DFT results

YPd2Ge2 in I4/mmm, no. 139, +1% uniaxial strain along [100], other dimensions held by HSE06 => density of states within about 0.2 eV of the Fermi level 0.364 states/eV per atom, energy relative to the unstrained cell 0.991 meV/atom, uniaxial stress, positive in tension 1.827 GPa
Ti3Zn2Cd in Cmmm, on the lattice of Ti3Zn2Ga by SOGGA => density of states within about 0.2 eV of the Fermi level 1.123 states/eV per atom, largest spin moment on one atom 0.000 μB